Calculated properties

DFT-r2SCAN gives triclinic WMoN4 in P1, No. 1 a largest atomic magnetic moment of 0.88 μ_B, a volume magnetization μ0M of 0.00 T and an absolute DOS spin polarization at EF of 6 %. DFT-r2SCAN predicts that CrSb2O4 in P42/mbc has a magnetization M of 0.0 μB per atom. DFT-r2SCAN predicts that Ba2V2Se5 in C2/m has a D_calc of 4.90 g/cm³, a decomposition energy ΔEd (compound minus competing phases) of 131 meV per atom and a cohesive energy per atom of 4.38 eV atom⁻¹. r2SCAN+rVV10 gives Y2Cr2S5 in Pnma a largest atomic magnetic moment of 3.37 μ_B, a volume magnetization μ0M of 0.00 T, an absolute DOS spin polarization at EF of 0.00 % and an energetic preference for ferromagnetism over the lowest-lying alternative ordering of -25 meV per magnetic atom. DFT-r2SCAN predicts that CsSrSi2NH6F22 in P1 has a cell volume per atom of 13 Å3/atom. r2SCAN+D4 gives rhombohedral GeBi2Po2Te2 in R-3m, No. 166 a D_calc of 8.23 g/cm³ and a decomposition energy ΔEd (compound minus competing phases) of 22 meV per atom. r2SCAN+rVV10 gives a (01-11) slab of trigonal BaSn2S2 in P-3m1, No. 164 (remark: perhaps lowered by a distortion) a γ_surf of 0.5 J m-2. As measured, Cr3Se4 (C2/m) has an ordered moment of 3 μB (for Cr, 4.2 K, Cr II site). DFT-r2SCAN predicts that rhombohedral Cr3Se4 in R-3, No. 148 has a largest atomic magnetic moment of 2.80 μ_B, a volume magnetization μ0M of 0.00 T and an energetic preference for ferromagnetism over the lowest-lying alternative ordering of -85 meV per magnetic atom. r2SCAN+rVV10 gives orthorhombic NdAlBi2 in Cmcm, No. 63 (remark: 4f moments left out) a magnetization M of 0.0 μB per atom. DFT-r2SCAN gives a (0 0 1) slab of tetragonal MnNi2 in I4/mmm, No. 139 a γ_surf of 2.4 J m-2. r2SCAN+rVV10 gives KBi2 in C2/m a D_calc of 6.61 g/cm³, a cohesive energy per atom of 2.32 eV atom⁻¹ and a DOS at the Fermi level of 0.03 per eV per atom. DFT-r2SCAN predicts that monoclinic CuFeVO5 in C2/c, No. 15 has a formation energy from the elements of -1.8 eV atom⁻¹.